DFT results

CO-precovered Ru(0001) (5.9 CO per nm²) with adsorbed H2 (1.02 nm² cell) was studied in r2SCAN+rVV10//rev-vdW-DF2 (remark: the same calculation in rev-vdW-DF2 missed its lab check on clean surfaces; it may split as it lands), where its change in adsorbate binding energy from the clean surface (positive = weakened, negative = strengthened) equals 0.06 eV.